Task: estimate the HSE06 result for Ni incorporated on the Al sublattice in aluminum nitride (charge -1, spin 1, about Cs symmetry, nucleus: N with 3 Al at 1.85 Å and 1 Ni at 2.03 Å, 2.03 Å from the atom with the most spin).
Answer: net p spin on the atom (in its PAW sphere) 0.039 electrons